Calculated properties

- ZnO (wurtzite), Ca content 8.33% of cation sites, stress-free, one quasi-random Zn44Ca4O48 cell, single domain: r2SCAN+rVV10 clamped-ion piezoelectric constant e33 -0.64 C/m², internal-strain part of the piezoelectric constant e33 2.15 C/m², clamped-ion elastic constant C33 290 GPa
- an isolated pair of neutral Cu and Hf atoms, lowest electronic state found, head-on collision, by centre-of-mass energy: scalar-relativistic Hartree-Fock (remark: not checked against measurements) distance of closest approach (at 300 eV) 0.854 Å, distance of closest approach (at 1000 eV) 0.646 Å, distance of closest approach (at 3000 eV) 0.4715 Å
- missing O atom with N added, near the boundary of amorphous HfO2 on amorphous In3GaZn2O8, 0.5 Å into the amorphous In3GaZn2O8 from interface 1: r2SCAN (remark: one site in one model; a metastable level in HSE06; the glass itself may hold the carrier; includes a wider rearrangement of the stack; the same calculation in HSE06 missed its lab check) transition level above valence band of amorphous In3GaZn2O8 (+3/+2) 0.89 eV, transition level above valence band of amorphous In3GaZn2O8 (+2/+1) 0.67 eV
- SiMe3(NHSiMe3) adsorbed on Si(100)-(2×1), with one H on each dimer atom, coverage 0.85 per nm², intact: r2SCAN+rVV10 net Bader charge on the adsorbate -0.01 e, vacuum level shift on adsorption -0.05 eV
- isolated Ru adatom on Ru(0001) with 0.25 ML C: PBEsol (remark: not checked against measurements; the adatom is metastable, as it's lower once it enters or rearranges the surface; it may sink or react before it hops; the added element's arrangement is assumed) hopping diffusion barrier in the easiest direction 1.154 eV
- rhodium metal (space group Fm-3m, cubic), substrate-free layer, 0.66 nm thick, parallel to the (111) plane, 3 atomic layers, with 8 H atoms/nm² adsorbed in an ordered layer on the top face, 300 K, current along [10-1]: r2SCAN (remark: not checked against measurements; magnetic here, unlike the bulk, perhaps spuriously; functionals differ widely on its moments) ballistic conductance per width (Fermi level shifted by -0.2 eV) 15.1 G₀/nm, ballistic conductance per width (Fermi level shifted by -0.1 eV) 15.0 G₀/nm, ballistic conductance per width (Fermi level shifted by +0.1 eV) 14.4 G₀/nm, ballistic conductance per width (Fermi level shifted by +0.2 eV) 14.4 G₀/nm
- wurtzite AlN with Zn on 25% of the cation sites and Ta on 12.5% of the cation sites, stress-free, one quasi-random Al30Zn12Ta6N48 cell: r2SCAN+rVV10 mean Bader charge of Al 2.50 e, mean Bader charge of Ta 2.51 e, mean Bader charge of Zn 1.11 e, mean Bader charge of N -2.15 e
- added K atom in a-TiO2, charge +1, Fermi level at mid-gap, mean over cells' lowest sites: r2SCAN+rVV10 on r2SCAN geometries (remark: not checked against measurements; a learned potential made the glass) solution energy (against bulk K) -3.60 eV, solution energy (against a free K atom) -4.52 eV
- elementary step Mo(NH)Cl3* → Mo(HCl)NCl2* on β-Mo2N(001) with Mo/N termination: optB88-vdW//rev-vdW-DF2 (remark: the same calculation in rev-vdW-DF2 missed its lab check; the program warned about an electronic state; no saddle was found on the path) energy of the proposed path's top above the adsorbed reactant 2.19 eV
- amorphous SiO2 with 4.1 OH per 100 Å² of surface, reaction [C5H9O2]* + MoO2Cl2 → Cl* + [C5H9O2]MoO2Cl at a full inhibitor layer of pivalic acid (bound by tBuCOOH + OH* → C5H9O2* + H2O; 2.8 per nm²), less one molecule per cell,, 1.45 nm² cell, gas at 10 Pa: transition-state theory on ωB97M-V//r2SCAN+rVV10 (remark: not checked against measurements; one patch of a glass that a learned potential made; the slab has a lower form; with estimated vibrations) log10 of the rate constant of the reaction from the adsorbed state in s⁻¹ (400 °C) 0.1
- α-Al2O3 (space group R-3c), Mg on Al's site next to a vacancy of O, charge 0, spin 1/2, about C1 symmetry, nucleus: Al with 5 O at 1.79 to 1.98 Å, 3.72 Å from the atom with the most spin: r2SCAN on HSE06 geometries (remark: the isotropic part lacks core polarization) isotropic ²⁷Al hyperfine coupling a 35.8 MHz, axial ²⁷Al hyperfine coupling b (A∥ = a + 2b) 5.87 MHz
- amorphous InGaZnO4 of low density (4.75 g/cm³), O atom (neighbours Ga at 1.83 Å (which has 4 O), Zn at 1.90 Å (4 O), Ga at 1.96 Å (3 O); 2.8 Å from the defect) at interstitial H (charge -1; as H on metal; nearest metals Ga at 1.5 Å, Ga at 3.6 Å, Ga at 3.6 Å and Zn at 3.9 Å): r2SCAN ΔSCF (remark: not checked against measurements; a learned potential made the glass; usually not the lowest form at this charge; without the cell's charged background, about 0.2 eV higher per unit of positive charge) core-level O 1s binding-energy shift (relative to its element's mean in the defect-free film) 0.70 eV